Computed values

| crystal | case | functional | margin from the conduction edge up to the lowest empty d level by G0W0 from r2SCAN+U [eV] |
|---|---|---|---|
| rhombohedral CuFeO2 | start: r²SCAN+U | spin-polarised G0W0@r²SCAN+U | 0.00 |